DFT results

We ran HSE06 on a neutral vacant calcium site (Va_Ca) (site 1 of 2) in Ca2SnBiO6 (space group R3) (30-atom cell) and found that its density of states within about 0.4 eV of the Fermi level is 0.074 states/eV per atom.
When a neutral vacant cobalt site (Va_Co) in TiCo2Ni (space group P4/mmm) (32-atom cell) is calculated with r²SCAN (remark: doubtful), the density of states within about 0.4 eV of the Fermi level is 0.548 states/eV per atom, the spin polarisation near the Fermi level is -80.30 %, the net spin moment of the cell is 13.18 μB and the largest spin moment on one atom is 1.411 μB.
When a neutral Ti interstitial in HfTi4N4 (space group I4/m) (36-atom cell) is calculated with OFR2, the density of states within about 0.4 eV of the Fermi level is 0.487 states/eV per atom.
We ran r2SCAN+D3(BJ)-ATM on a neutral vacant nitrogen site (Va_N) in LaRuNAs (space group P4/nmm) (32-atom cell) and found that its density of states within about 0.4 eV of the Fermi level is 0.436 states/eV per atom.